Calculated properties

PET-OMat-S (machine-learned potential) predicts that the (110) surface of MnCoB4 (Pmm2) (7.1 Å film) has a γ_surf of 2.09 J/m^2.